First-principles data

the aqueous conversion of [Ag(H2O)5]⁺ (trigonal bipyramidal, singlet) to [Ag(H2O)2]⁺ (linear, singlet), balanced by liquid water
functional: r²SCAN-D4/SMD//B3LYP-D4 with no outer waters
remark: not checked against measurements; a structure keeps a stray imaginary mode
Gibbs energy change under standard-state conditions at 25 °C: 3.2 kJ/mol

aqueous conversion of [VO(O2)(H2O)4]⁺ (distorted pentagonal bipyramidal, singlet, ligand bound by 2 O) to [VO(O2)(H2O)3]⁺ (pentagonal pyramidal, singlet, ligand bound by 2 O), balanced by liquid water; ligand, in any protonation state: peroxide
functional: LC-ωPBE-D3(BJ)/SMD//B3LYP-D4 with no outer waters
remark: not checked against measurements
Gibbs energy change under standard-state conditions at 25 °C: 16.2 kJ/mol

aqueous conversion of [LaF2(H2O)6]⁺ (dodecahedral, singlet) to [LaF2(H2O)4]⁺ (octahedral, singlet), balanced by liquid water
functional: r²SCAN-D4/SMD//B3LYP-D4 with no outer waters
remark: not checked against measurements
Gibbs energy change under standard-state conditions at 25 °C: 12.0 kJ/mol

aqueous conversion of [Al(C6H16NO3)(OH)(H2O)4]³⁺ (octahedral, singlet, ligand bound by 1 alcohol OH, protonated at alcohol O ×2, amine N and coordinated alcohol O) to [Al(C6H15NO3)(H2O)5]³⁺ (octahedral, singlet, ligand bound by 1 alcohol O, protonated at alcohol O ×2 and amine N), balanced by liquid water; ligand, in any protonation state: triethanolamine
functional: PBE0-D3(BJ)/SMD//B3LYP-D4 with no outer waters
remark: not checked against measurements
Gibbs energy change under standard-state conditions at 25 °C: 18.8 kJ/mol

the aqueous conversion of [La(NH3)(H2O)7]³⁺ (square antiprismatic, singlet) to [La(NH3)(H2O)8]³⁺ (capped square antiprismatic, singlet), balanced by liquid water
functional: ωB97M-V/SMD//B3LYP-D4 with 12 explicit outer waters and a learned potential's vibrations
remark: not checked against measurements; unsure by about 10 kJ/mol
Gibbs energy change under standard-state conditions at 25 °C: 20.0 kJ/mol

the aqueous conversion of [MoO2Cl(OH)(H2O)2] (distorted octahedral, singlet) to [MoO2Cl(OH)] (tetrahedral, singlet), balanced by liquid water
functional: LC-ωPBE-D3(BJ)/SMD//B3LYP-D4 with no outer waters
remark: not checked against measurements
Gibbs energy change under standard-state conditions at 25 °C: 2.4 kJ/mol

the aqueous conversion of [Ca(OH)(H2O)6]⁺ (capped trigonal prismatic, singlet) to [Ca(OH)(H2O)5]⁺ (octahedral, singlet), balanced by liquid water
functional: LC-ωPBE-D3(BJ)/SMD//B3LYP-D4 with no outer waters
remark: not checked against measurements
Gibbs energy change under standard-state conditions at 25 °C: -8.2 kJ/mol

aqueous conversion of [Fe(H2O)6]²⁺ (octahedral, quintet) to [Fe(H2O)5]²⁺ (trigonal bipyramidal, quintet), balanced by liquid water
functional: LC-ωPBE-D3(BJ)/SMD//B3LYP-D4 with no outer waters
remark: not checked against measurements
Gibbs energy change under standard-state conditions at 25 °C: 14.2 kJ/mol

aqueous conversion of [Mn(SO4)(H2O)5] (octahedral, sextet, ligand bound by 1 sulfuryl O) to [Mn(SO4)(H2O)4] (octahedral, sextet, ligand bound by 2 sulfuryl O), balanced by liquid water; ligand, in any protonation state: sulfate
functional: r²SCAN-D4/SMD//B3LYP-D4 with no outer waters
remark: not checked against measurements
Gibbs energy change under standard-state conditions at 25 °C: 11.4 kJ/mol

aqueous conversion of [Ti(C6H11NO4)(OH)2] (distorted octahedral, singlet, ligand bound by 1 alcohol O, 1 alcohol OH, 1 amine N and 1 carboxyl O, protonated at coordinated alcohol O) to [Ti(C6H10NO4)(OH)(H2O)] (octahedral, singlet, ligand bound by 2 alcohol O, 1 amine N and 1 carboxyl O), balanced by liquid water; ligand, in any protonation state: bicinate
functional: PBE0-D3(BJ)/SMD//B3LYP-D4 with no outer waters
remark: not checked against measurements
Gibbs energy change under standard-state conditions at 25 °C: 1.8 kJ/mol

aqueous conversion of [Zr(C6H5O7)(OH)(H2O)4] (square antiprismatic, singlet, ligand bound by 1 alcohol O and 2 carboxyl O, protonated at carboxyl O) to [Zr(C6H6O7)(OH)2(H2O)] (octahedral, singlet, ligand bound by 1 alcohol OH and 2 carboxyl O, protonated at carboxyl O and coordinated alcohol O), balanced by liquid water; ligand, in any protonation state: citrate
functional: LC-ωPBE-D3(BJ)/SMD//B3LYP-D4 with no outer waters
remark: not checked against measurements
Gibbs energy change under standard-state conditions at 25 °C: -15.7 kJ/mol

aqueous conversion of [Mn(HO2)2(H2O)4]⁺ (octahedral, quintet, ligand bound by 2 O, protonated at O ×2) to [Mn(HO2)2(H2O)3]⁺ (square pyramidal, quintet, ligand bound by 2 O, protonated at O ×2), balanced by liquid water; ligand, in any protonation state: peroxide
functional: PBE0-D3(BJ)/SMD//B3LYP-D4 with no outer waters
remark: not checked against measurements
Gibbs energy change under standard-state conditions at 25 °C: 11.2 kJ/mol